Calculated properties

transition-state theory on HSE06-D3(BJ)//r2SCAN+rVV10 with a ωB97M-V cluster correction gives the etch step (*O)SiF3 + HF(g) + NH3(g) → *OH + NH3(g) + SiF4(g) (HF breaking the last Si-O back bond, with NH3 as the proton's relay; once the site has reacted with 2 HF) on F/α-cristobalite SiO$_{2}$(101) at a coverage of 4.9 nm⁻² (simulation cell of 1.63 nm²) (remark: r2SCAN+rVV10 missed its lab check on barriers; a barrierless path may exist; a higher saddle may lie on the way; the products lie above the transition state; the saddle covers only a later part of the step) a log (base 10) of the forward rate constant in 1/s at 25 °C, with the barrier measured from the start of the path of 5.0, a log (base 10) of the forward rate constant in 1/s at 250 °C, with the barrier measured from the start of the path of 8.4 and a log (base 10) of the forward rate constant in 1/s at 600 °C, with the barrier measured from the start of the path of 10.2.

transition-state theory on RPBE//r2SCAN+rVV10 predicts that the reaction SiCl3* + H* → SiCl2* + HCl(g) (elimination from an adsorbed fragment; the group's Cl leaves with the other site's H, and its Si atom bonds to that site) at the two atoms of one dimer (Ge-SiCl3 and Ge-H) on otherwise hydrogen-terminated Ge(001) 2x1 surface (A = 2.56 nm² per surface cell) (remark: not checked against measurements) has a log10(k/s⁻¹) at 300 °C of -5.4, a log10(k/s⁻¹) at 400 °C of -2.5 and a log10(k/s⁻¹) at 500 °C of -0.3.